crystal, symmetry, system, functional, remark, result, experiment
GdY3Cu2O8, No. 38, -, DFT (PBEsol), -, lattice constant a 5.416 Å; lattice constant b 5.417 Å; lattice constant c 11.62 Å; density 6.616 g/cm³; mean distance to the nearest neighbour 2.095 Å; shortest distance from O to its first shell of neighbours 1.915 Å, -
P4S9, No. 14, -, r2SCAN+D3(BJ), "doubtful: the k-points may have missed a band edge, or a crossing of bands", mean electron mass 1.48 electron masses, -
MnCr2GeS6, No. 146, ordered R3 structure with 38% unlike-atom pairs, r2SCAN meta-GGA, -, net moment 1.1 μB per atom, -
NdPt2Si2, No. 139, -, optB86b-vdW+U+SOC, -, net moment 0.6 μB per atom, -
TiWCN, No. 160, -, r2SCAN meta-GGA, -, energy of formation -0.8 eV per atom, -
gamma-SeO2, -, shear strain of +3.6% between the [001] and [100] directions, rev-vdW-DF2, -, mean electron mass 0.89 electron masses, -
Ba2Al2O5, No. 123, -, TASK, -, calculated band gap 2.5 eV, -
C4H6I2N2Zn, No. 63, -, DFT-LDA, -, calculated band gap 3.8 eV, -
Ag5Al6, No. 71, -, r2SCAN meta-GGA, -, density of states within about 0.4 eV of the Fermi level 0.306 states/eV per atom, -
In3GaO, No. 221, at the lattice parameters of Y3GaO, DFT-LDA, -, density of states within about 0.2 eV of the Fermi level 0.545 states/eV per atom, -
FeGa4Al, I4/mcm, +1% uniaxial strain along [110], r2SCAN meta-GGA, -, density of states within about 0.4 eV of the Fermi level 0.397 states/eV per atom; spin polarisation near the Fermi level -32.93 %; largest spin moment on one atom 1.600 μB, -
HfZrI4Cl2, C2, +1% biaxial strain in the (001) plane, r2SCAN+D3(BJ), -, lattice constant a 7.357 Å; lattice constant b 12.52 Å; lattice constant c 6.277 Å; density 4.872 g/cm³; mean distance to the nearest neighbour 2.706 Å; shortest distance from Hf to its first shell of neighbours 2.511 Å, -
Sr2PdAg, No. 11, -, MACE-MPA-0 (machine-learned potential), without LO-TO splitting, top optical phonon 122 cm⁻¹, -
AgGaS2, No. 156, -, GLLB-SC, -, hole mass (harmonic mean over directions) 0.593 m_e, -
Y2Cu2In, No. 127, -, r2SCAN-L, -, density of states within about 0.2 eV of the Fermi level 0.772 states/eV per atom, -
CdHg3Zn3Te7, No. 160, (0001) in-plane biaxial strain of -1.2%, SG4, -, calculated band gap 0.0 eV, -
InN, F-43m, +6.75% shear strain between [110] and [001], PBEsol+D3(BJ), -, energy relative to the unstrained cell 16.16 meV/atom; shear stress 4.942 GPa, -
C12H10Br2ZnN2O4, No. 2, -, GW (G0W0 from r2SCAN), -, calculated band gap 4.5 eV, -
Co3Ni5Al4, No. 156, -, SevenNet-l3i5 (machine-learned potential), -, shear modulus (Hill average) 43.06 GPa; Young's modulus (Hill average) 119.8 GPa; elastic constant C11 298.4 GPa; elastic constant C12 145.8 GPa; elastic constant C13 115.3 GPa; elastic constant C33 300.7 GPa, -
HfTa2SiC4, No. 160, -, SevenNet-l3i5 (machine-learned potential), -, shear modulus (Hill average) 65.26 GPa; Young's modulus (Hill average) 180.4 GPa; elastic constant C11 392.1 GPa; elastic constant C12 229.5 GPa; elastic constant C13 165.3 GPa; elastic constant C33 393.9 GPa, -
tetragonal LiYO2, I41/amd, -, DFT (PBEsol), -, calculated band gap 4.3 eV, -
Ni3AgInBi, P-6m2, -, HISS+SOC, -, density of states within about 0.2 eV of the Fermi level 0.308 states/eV per atom, -
GaBN2, No. 39, under 1 GPa, rev-vdW-DF2, doubtful, hole mass (harmonic mean over directions) 1.178 m_e, -
Sc2In3AlN6, No. 156, -, GW (G0W0 from r2SCAN), -, calculated smallest direct gap 2.448 eV, -
Pd6Te, No. 166, -, mBEEF, -, energy of formation -0.2 eV per atom, -
Ta4VPd, No. 38, uniaxial strain ∥ [100]: +1%, SOGGA, -, "density of states within about 0.2 eV of the Fermi level 0.915 states/eV per atom; energy relative to the unstrained cell 0.739 meV/atom; uniaxial stress, positive in tension 1.516 GPa", -
NiAuPd3Ag, P-6m2, -, AM05, -, net moment 0.2 μB per atom, -
Xe, No. 229, -, HSE06+D3, -, onset of strong absorption (10 per μm) 7.989 eV; reflectance at 589 nm 3.281 %; refractive index at 589 nm 1.442; extinction coefficient at 589 nm 0.000; refractive index at 193 nm 1.610; extinction coefficient at 193 nm 0.000, "Xe (solid, Fm-3m): refractive index 1.49 (at 488 nm, 60 K)"
C3H5N9, No. 2, "+2% biaxial strain parallel to (001), zero out-of-plane strain", r2SCAN+D3(BJ), -, mean electron mass 2.55 electron masses, -
Ag3Au5Al6, No. 38, under 2.5 GPa, r2SCAN meta-GGA, -, calculated band gap 0.0 eV, -
AgCuS, No. 46, -, r2SCAN+D3(BJ), -, density 6.027 g/cm³; mean distance to the nearest neighbour 2.282 Å; lattice constant a 7.605 Å; lattice constant b 8.033 Å; lattice constant c 7.341 Å; mean distance from the Cu site to its 2 nearest neighbours 2.227 Å, "AgCuS (stromeyerite, Cmcm): density 6.26 g/cm³ (calculated from X-ray cell)"
Hf2TaB6, No. 191, -, r2SCAN meta-GGA, -, bulk modulus 280 GPa, -